First-principles data

compound, symmetry, system, method, remark, result
"SiH2ClOCH3 + CH3OH → SiH2(OCH3)2 + HCl TS (protolysis, gas phase)", -, on the singlet surface, ωB97X-D3(BJ), -, imaginary frequency ν‡ (absolute value) 94 1/cm; q_Hirshfeld (first reactant fragment) -0.26 e
(2×2) adatom and rest-atom reconstruction of bare Si(111), -, "surface Si atom (bonded to 4 Si, and to O of the adsorbate; level with the adsorbate-free surface's top heavy atom) beside intact adsorbed EtOH, coverage = 0.65/nm2", r²SCAN on r²SCAN+rVV10 geometries, the real surface's full reconstruction is left out, "Bader charge on Si in the ground state 0.29 e; final-state partial charge on Si from Bader analysis, including the charge of the core hole -0.45 e"
"initially bare Pd(111), after adsorbing 15.3 O per nm²", -, "reaction 1/2 O2(g) → O(surface), 0.79 nm² cell", RPBE//r²SCAN+rVV10, "r2SCAN+rVV10 missed its lab check; a rebuilt layer, which a real surface needn't reach; its electronic state is in doubt; r2SCAN+rVV10's magnetism here may be an artefact", average reaction energy from zero to this coverage -0.31 eV; interval-averaged reaction energy (coverage from 11.5/nm² to the current coverage) -0.17 eV
HfO2, Pca21, "Si on Hf's site next to interstitial H, charge 0, spin 1/2, about C1 symmetry", r²SCAN on HSE06 geometries, this charge is never the stable one; the electron may be partly the host's own, sum of H atomic spin populations 0.22 electrons; sum of Hf atomic spin populations 0.04 electrons; sum of O atomic spin populations 0.36 electrons; sum of Si atomic spin populations 0.39 electrons
amorphous gallium-zinc oxide (5:1 Ga:Zn), -, "Ga atom (bonded to 4 O; 3.01 Å from the defect) at an O vacancy holding two H (charge 0; as two H on metals; the missing O was bonded to 3 Ga; nearest metals Ga at 1.7 Å, Ga at 1.9 Å, Ga at 2.1 Å, Zn at 2.9 Å and Ga at 3.0 Å)", HSE06 on r²SCAN geometries, such values missed their lab check; a learned potential made the glass, ⁷¹Ga NMR quadrupolar coupling parameter C_Q 17.8 MHz
W30Si45C25 as a non-crystalline solid, -, formed by rapid cooling of the melt, GGA-PBEsol, some light atoms bonded to each other; a learned potential made the glass, smallest distance between two carbon atoms 1.36 Å; smallest distance between carbon and tungsten atoms 1.98 Å; smallest distance between carbon and silicon atoms 1.80 Å; smallest distance between two tungsten atoms 2.62 Å; smallest distance between tungsten and silicon atoms 2.37 Å; smallest distance between two silicon atoms 2.27 Å
"near-interface Ge vacancy, SiO2 on relaxed (001) Si0.25Ge0.75", -, "Si0.25Ge0.75 side of interface 2, d = 6.1 Å, NN = 3 Ge + 1 Si", TASK, one site in one model; not converged with the cell's size; the same calculation in HSE06 missed its lab check, effective correlation energy U for defect charge q = 0 0.36 eV
the reaction (CH3)3CNH2* → CH3C(CH3)CH3* + NH2* on Hf/N-terminated HfN(100), -, -, harmonic transition-state theory on RPBE//rev-vdW-DF2, -, "log10 k_fwd (s⁻¹) at 200 °C 0.9; log10 k_fwd (s⁻¹) at 300 °C 3.1; log10 k_fwd (s⁻¹) at 400 °C 4.7; 300 °C reverse rate constant per site at unit coverages, log10(k/s⁻¹) -3.9; log10 γ at 300 °C, γ = reaction probability per gas-surface collision -11.9"
"GaN(0001), with three F for every four top Ga atoms", -, "etch step *GaF + HCl(g) → *GaF-Cl + H (on 1 N), where Cl is shared with Ga (HCl splitting its H-Cl bond), at a site where one Ga atom starts bonded to F at 1.77, N at 1.95, N at 1.97, N at 1.97 Å, 1.05 nm² cell", HSE06-D3(BJ)//r²SCAN+rVV10, not checked against measurements; other bonds change too; the polar slab has an unscreened field, ΔE from the separated reactants to the product -0.81 eV
theta-Al2O3, -, "H in an interstitial position, charge -1, Cs symmetry, local vibrational mode: the highest of 3, an asymmetric Al-H-Al stretch", r²SCAN, -, proportion of the vibrational mode's kinetic energy localised on the hydrogen of the defect 0.98
Hf0.5Zr0.5O2 in the orthorhombic Pbcn structure with 6.25% Sr and 12.5% Ta substitution on the cation sublattice, -, "fully relaxed Hf13Zr13Ta4Sr2O64 supercell, one special quasi-random structure", HSE06 on r²SCAN+rVV10 geometries, not checked against measurements, "highest occupied electronic level measured from that of the polar Pca2_1 structure, with energies lined up at the anions -0.19 eV; CBO with respect to the polar Pca21 phase, aligned at the anions -0.01 eV"
"Cu_3 on NH-terminated TiN(111), NH filling every site of the next N layer", -, most stable isomer lying flat on the surface, r²SCAN+rVV10, an idealized termination, shortest Cu-Cu bond length in the cluster 2.51 Å; closest contact with a surface N atom 1.92 Å; cluster charge by Bader (QTAIM) partitioning 1.46 e; energy to detach the cluster from the support with its shape held frozen (positive if bound) 2.74 eV
cell of 16 CaO formula units in the NaCl structure with 1 Be substituting for Ca, -, "R3m phase, no external stress, a ≤ b ≤ c in pseudocubic notation", DFT-LDA, not checked against measurements, "a-axis lattice constant 4.690 Å; b lattice parameter 4.690 Å; lattice parameter c 4.690 Å; volume per f.u. 25.78 Å^3; largest deviation of α, β or γ from 90° 0.6 deg"
single Ni interstitial in borosilicate glass containing four B per 15 Si atoms, -, averaged over cells with only the lowest-energy site of each counted, HSE06 on r²SCAN geometries, not checked against measurements; the glass is a bond-switching model, double donor level (+1/+2) above E_v 2.12 eV; transition level (−1/+1) above E_v 5.13 eV
transition state of oxygen in-diffusion at the (0001) surface of ruthenium, -, "15.7 atoms of O per nm² adsorbed (9 per cell), weakest-bound atom between its most favourable site at most 2.15 Å below the surface and its most favourable site 2.15–4.3 Å below, the others remaining on the surface", rev-vdW-DF2, -, lower frequency of the two O modes orthogonal to the reaction coordinate in a rigid host 693 1/cm; larger of the two oxygen normal-mode frequencies transverse to the reaction path with the host immobilized 729 1/cm
reaction Ni(EtCp)2* + H* → Ni(EtCp)* + EtCpH* on Al-terminated NiAl(100), -, EtCpH: 1-ethylcyclopentadiene, r²SCAN+rVV10//rev-vdW-DF2, this method puts whole depositions too far uphill, reaction energy for separately adsorbed reactants and products -3.45 eV